Computed values

Calculations on an In atom (bonded to 6 O; 3.99 Å from the defect) at an O vacancy holding one H (charge -1; as H on metal; the missing O was bonded to 3 In; nearest metals In at 1.9 Å, In at 2.0 Å, In at 3.4 Å, In at 3.5 Å and Zn at 3.5 Å) in amorphous indium zinc oxide with an atomic In:Zn ratio of 5:1 with HSE06 on r2SCAN geometries (remark: such values missed their lab check, which had only other elements; a learned potential made the glass; it may ionize in a larger cell; metals trap two of the electrons, and in HSE06 such forms are almost never as stable as charge +1) yield a quadrupole coupling C_Q of ¹¹⁵In of 205 MHz. With HSE06 on r2SCAN geometries, we obtain for an In atom (bonded to 5 O at 2.00 to 2.39 Å) in amorphous 5:1:6 indium-gallium-zinc oxide (no defects, quench #7) (remark: such values missed their lab check, which had only other elements; a learned potential made the glass; the sign means little, as η is near 1) a quadrupole coupling C_Q of ¹¹⁵In of -418 MHz. Calculations on an In atom (bonded to 6 O; 3.46 Å from the defect) at interstitial H (charge +1; as a hydroxyl; nearest metals Ga at 2.4 Å, Ga at 2.5 Å, Zn at 2.6 Å, Zn at 2.7 Å and Ga at 2.9 Å) in amorphous In-Ga-Zn oxide (In:Ga:Zn = 1:3:6) with LAK on r2SCAN geometries (remark: such values missed their lab check, which had only other elements; a learned potential made the glass) yield a quadrupole coupling C_Q of ¹¹⁵In of 220 MHz. With HSE06 on r2SCAN geometries, we obtain for an In atom (bonded to 5 O at 2.06 to 2.25 Å) in amorphous 5:1:3 indium-gallium-zinc oxide (no defects, quench #6) (remark: such values missed their lab check, which had only other elements; a learned potential made the glass) a quadrupole coupling C_Q of ¹¹⁵In of -148 MHz. With r²SCAN, we obtain for an In atom (bonded to 6 O; 3.75 Å from the defect) at an O vacancy (charge +2; the missing O was bonded to 3 In and 1 Zn; nearest metals In at 2.0 Å, Zn at 2.2 Å, In at 2.2 Å, In at 2.9 Å and Zn at 3.1 Å) in amorphous 10:1:1 indium-gallium-zinc oxide (remark: such values missed their lab check, which had only other elements; a learned potential made the glass; includes a lasting rearrangement of the glass) a quadrupole coupling C_Q of ¹¹⁵In of -423 MHz and a field-gradient asymmetry η of 0.38. Calculations on an In atom (bonded to 6 O; to 5 O without the defect; 2.89 Å from the defect) at interstitial H (charge -1; as a hydroxyl; nearest metals Ga at 2.3 Å, In at 2.8 Å, In at 2.8 Å, In at 2.9 Å and Ga at 2.9 Å) in amorphous 2:3:1 indium-gallium-zinc oxide with HSE06 on r2SCAN geometries (remark: such values missed their lab check, which had only other elements; a learned potential made the glass; metals trap two of the electrons, and in HSE06 such forms are almost never as stable as charge +1; includes a lasting rearrangement of the glass) yield a quadrupole coupling C_Q of ¹¹⁵In of 294 MHz. With LAK on r2SCAN geometries, we obtain for an In atom (bonded to 5 O and 1 H; to 5 O without the defect; 2.00 Å from the defect) at an O vacancy with one H 3.9 Å away (charge -1; as H on metal; the missing O was bonded to 2 In and 1 Zn; the metals nearest to the vacant site are Ga at 1.1 Å, Zn at 1.8 Å, Zn at 2.0 Å, In at 3.3 Å and Zn at 3.4 Å) in amorphous 3:1:1 indium-gallium-zinc oxide (remark: such values missed their lab check, which had only other elements; a learned potential made the glass; it may ionize in a larger cell; metals trap two of the electrons, and in HSE06 such forms are almost never as stable as charge +1; the sign means little, as η is near 1) a quadrupole coupling C_Q of ¹¹⁵In of -130 MHz. Calculations on an In atom (bonded to 5 O at 2.07 to 2.20 Å) in In₂O₃ in the amorphous phase (no defects, quench #5) with HSE06 on r2SCAN geometries (remark: such values missed their lab check, which had only other elements; a learned potential made the glass) yield a quadrupole coupling C_Q of ¹¹⁵In of 192 MHz. Calculations on an In atom (bonded to 5 O; 3.21 Å from the defect) at an O vacancy holding one H (charge -1; as H on metal; the missing O was bonded to 2 In and 1 Ga; nearest metals Ga at 1.9 Å, In at 2.1 Å, In at 2.3 Å, In at 3.2 Å and Ga at 3.3 Å) in amorphous In-Ga oxide (In:Ga = 2:1) with r²SCAN (remark: such values missed their lab check, which had only other elements; a learned potential made the glass; metals trap two of the electrons, and in HSE06 such forms are almost never as stable as charge +1) yield a quadrupole coupling C_Q of ¹¹⁵In of -164 MHz and a field-gradient asymmetry η of 0.74. Calculations on an In atom (bonded to 5 O; 3.91 Å from the defect) at an O vacancy holding one H (charge +1; as H on metal; the missing O was bonded to 1 In and 2 Ga; nearest metals Ga at 1.7 Å, In at 2.0 Å, Ga at 2.6 Å, Ga at 3.3 Å and In at 3.4 Å) in amorphous In-Ga oxide (In:Ga = 1:2) with LAK on r2SCAN geometries (remark: such values missed their lab check, which had only other elements; a learned potential made the glass) yield a quadrupole coupling C_Q of ¹¹⁵In of -111 MHz. With LAK on r2SCAN geometries, we obtain for an In atom (bonded to 6 O; 2.71 Å from the defect) at two interstitial H from a split H2 (charge 0; as one H on metal and a hydroxyl; the metals nearest to either H are Zn at 1.6 Å, Zn at 2.4 Å, In at 2.5 Å, Zn at 2.6 Å and In at 2.7 Å) in amorphous indium zinc oxide with an atomic In:Zn ratio of 2:1 (remark: such values missed their lab check, which had only other elements; a learned potential made the glass) a quadrupole coupling C_Q of ¹¹⁵In of -203 MHz. Calculations on an In atom (with a share of the trapped electrons; neighbours O at 2.19, 2.20, 2.25, 2.33 and 2.50 Å; nearest metal In at 2.95 Å; 2.49 Å from the defect) at an O vacancy holding one H (charge -1; as H on metal; the missing O was bonded to 1 In, 1 Ga and 1 Zn; nearest metals In at 1.9 Å, Ga at 2.0 Å, Zn at 2.4 Å, In at 2.5 Å and Ga at 3.0 Å) in amorphous 3:2:1 indium-gallium-zinc oxide with HSE06 on r2SCAN geometries (remark: such values missed their lab check, which had only other elements; a learned potential made the glass; it may ionize in a larger cell; metals trap two of the electrons, and in HSE06 such forms are almost never as stable as charge +1; includes a lasting rearrangement of the glass) yield a quadrupole coupling C_Q of ¹¹⁵In of 175 MHz and a field-gradient asymmetry η of 0.73. Calculations on an In atom (bonded to 6 O; to 5 O without the defect; 3.85 Å from the defect) at interstitial H (charge -1; as a hydroxyl; nearest metals Zn at 2.4 Å, Zn at 2.4 Å, Zn at 2.4 Å, Zn at 2.4 Å and In at 2.5 Å) in amorphous indium zinc oxide with an atomic In:Zn ratio of 1:2 with HSE06 on r2SCAN geometries (remark: such values missed their lab check, which had only other elements; a learned potential made the glass; it may ionize in a larger cell; metals trap two of the electrons, and in HSE06 such forms are almost never as stable as charge +1) yield a quadrupole coupling C_Q of ¹¹⁵In of -177 MHz. Calculations on an In atom (with a share of the trapped electrons; neighbours O at 2.11, 2.18 and 2.20 Å; nearest metal In at 2.77 Å; 2.84 Å from the defect) at interstitial H (charge -1; as a hydroxyl; nearest metals Ga at 2.5 Å, Ga at 2.5 Å, In at 2.6 Å, In at 2.7 Å and In at 2.8 Å) in amorphous 4:1:1 indium-gallium-zinc oxide with r²SCAN (remark: such values missed their lab check, which had only other elements; a learned potential made the glass; the structure isn't a minimum in HSE06; metals trap two of the electrons, and in HSE06 such forms are almost never as stable as charge +1) yield a quadrupole coupling C_Q of ¹¹⁵In of 291 MHz and a field-gradient asymmetry η of 0.37. With LAK on r2SCAN geometries, we obtain for an In atom (with a share of the trapped electrons; neighbours O at 2.09, 2.11, 2.40 and 2.40 Å; nearest metal In at 2.80 Å; 2.63 Å from the defect) at interstitial H (charge -1; as a hydroxyl; nearest metals In at 2.5 Å, In at 2.5 Å, In at 2.6 Å, In at 2.8 Å and Ga at 3.0 Å) in amorphous indium gallium oxide with an atomic In:Ga ratio of 1:1 (remark: such values missed their lab check, which had only other elements; a learned potential made the glass; metals trap two of the electrons, and in HSE06 such forms are almost never as stable as charge +1; includes a lasting rearrangement of the glass) a quadrupole coupling C_Q of ¹¹⁵In of 364 MHz and a field-gradient asymmetry η of 0.86. Calculations on an In atom (bonded to 6 O; 3.53 Å from the defect) at an O vacancy (charge 0; the missing O was bonded to 1 In, 1 Ga and 1 Zn; nearest metals In at 1.3 Å, Ga at 1.7 Å, Zn at 3.2 Å, In at 3.4 Å and Zn at 3.5 Å) in amorphous 1:2:1 indium-gallium-zinc oxide with HSE06 on r2SCAN geometries (remark: such values missed their lab check, which had only other elements; a learned potential made the glass; includes a lasting rearrangement of the glass) yield a quadrupole coupling C_Q of ¹¹⁵In of 235 MHz. Calculations on an In atom (bonded to 6 O at 2.12 to 2.29 Å) in amorphous indium gallium oxide with an atomic In:Ga ratio of 3:1 (no defects, quench #6) with r²SCAN (remark: such values missed their lab check, which had only other elements; a learned potential made the glass) yield a quadrupole coupling C_Q of ¹¹⁵In of -166 MHz and a field-gradient asymmetry η of 0.35. Calculations on an In atom (bonded to 5 O at 2.07 to 2.28 Å) in amorphous indium zinc oxide with an atomic In:Zn ratio of 1:5 (no defects, quench #4) with HSE06 on r2SCAN geometries (remark: such values missed their lab check, which had only other elements; a learned potential made the glass; the sign means little, as η is near 1) yield a quadrupole coupling C_Q of ¹¹⁵In of -98 MHz. Calculations on an In atom (bonded to 5 O; to 6 O without the defect; 2.68 Å from the defect) at an O vacancy (charge +2; the missing O was bonded to 4 In; nearest metals In at 1.7 Å, In at 2.5 Å, In at 2.7 Å, In at 2.7 Å and Zn at 3.5 Å) in amorphous indium zinc oxide with an atomic In:Zn ratio of 1:1 with LAK on r2SCAN geometries (remark: such values missed their lab check, which had only other elements; a learned potential made the glass; the structure isn't a minimum in HSE06) yield a quadrupole coupling C_Q of ¹¹⁵In of 98 MHz. Calculations on an In atom (bonded to 6 O; to 5 O without the defect; 3.48 Å from the defect) at interstitial H (charge -1; as H on metal; nearest metals Zn at 1.7 Å, Zn at 1.7 Å, Zn at 2.6 Å, Zn at 2.7 Å and Zn at 3.0 Å) in amorphous 2:1:3 indium-gallium-zinc oxide with LAK on r2SCAN geometries (remark: such values missed their lab check, which had only other elements; a learned potential made the glass; usually not the lowest form at this charge; includes a lasting rearrangement of the glass; the sign means little, as η is near 1) yield a quadrupole coupling C_Q of ¹¹⁵In of 171 MHz. With r²SCAN, we obtain for an In atom (with a share of the trapped electrons; neighbours O at 2.15, 2.24, 2.25 and 2.37 Å; nearest metal Ga at 2.76 Å; 2.87 Å from the defect) at interstitial H (charge -1; as a hydroxyl; nearest metals Zn at 2.4 Å, In at 2.6 Å, In at 2.7 Å, Ga at 2.9 Å and Zn at 2.9 Å) in amorphous 1:1:2 indium-gallium-zinc oxide (remark: such values missed their lab check, which had only other elements; a learned potential made the glass; it may ionize in a larger cell; metals trap two of the electrons, and in HSE06 such forms are almost never as stable as charge +1; includes a lasting rearrangement of the glass; the sign means little, as η is near 1) a quadrupole coupling C_Q of ¹¹⁵In of -211 MHz and a field-gradient asymmetry η of 0.90. With LAK on r2SCAN geometries, we obtain for an In atom (bonded to 6 O and 1 H; to 6 O without the defect; 2.08 Å from the defect) at an O vacancy with one H 4.2 Å away (charge -1; as H on metal; the missing O was bonded to 2 In, 1 Ga and 1 Zn; the metals nearest to the vacant site are In at 1.6 Å, In at 2.0 Å, Zn at 2.2 Å, Ga at 3.3 Å and Ga at 3.4 Å) in InGaZnO₄ in the amorphous phase (remark: such values missed their lab check, which had only other elements; a learned potential made the glass; metals trap two of the electrons, and in HSE06 such forms are almost never as stable as charge +1) a quadrupole coupling C_Q of ¹¹⁵In of -144 MHz.